Calculated properties

Within r2SCAN, Al2GaNP2 (Imm2) (at p = 4.5 GPa) is found to have a lowest optical phonon frequency at Γ (imaginary shown as negative) of 147.0 cm-1, an average lattice thermal conductivity at 300 K of 35.14 W m⁻¹ K⁻¹ and a Tr(κL)/3 at 300 K with zero isotopic mass variance of 35.96 W m⁻¹ K⁻¹.
Be2CaPAs (I4mm) was studied in r2SCAN, where its volume equals 16.6 Å³ per atom.
Mg2SSe (P-4m2) (+2.4% strain along the [001] axis, no transverse cell relaxation) was studied in PBEsol, where its calculated minimum vertical band gap equals 2.588 eV.
Within r2SCAN, Rh2Cd2Ge (C2/m) is found to have an a of 9.113 Å, a length of lattice vector b of 5.695 Å, a cell length c of 3.711 Å, a D_calc of 9.501 g/cc, an average nearest-neighbor distance of 2.562 Å and a mean Cd–neighbor distance (6 nearest neighbors) of 2.866 Å.
Al2BPAs2 (P3m1) was studied in SCAN+rVV10, where its formation enthalpy equals -0.20 eV per atom.
Sn2MgS3 (I4/mmm) was studied in LDA, where its formation enthalpy equals -0.83 eV per atom.
Within r2SCAN, Cu2CdSiS4 (Pmn21) (remark: without LO-TO splitting) is found to have a maximum zone-center phonon frequency (no LO-TO splitting) of 518 cm-1.
Within TASK, K2H6GeO6 (R-3) is found to have an average electron effective mass of 0.54 mₑ.